Simulation summary

Formula	Case	Theory	Remark	net atomic charge on the attacked Sc (Bader) [e]	net atomic charge of the leaving O from Bader analysis [e]
glassy Sc2O3	reaction Sc-O + HF → Sc-F + H-O of one molecule with one Sc-O bond, at one 2.18 Å bond picked for a low transition state, with the attacked Sc bonded to 7 O, and the leaving O to 4 Sc at angles of 98°, 104° and 143° to the bond, before the molecule comes	r2SCAN+rVV10	a learned potential made the glass	2.09	-1.37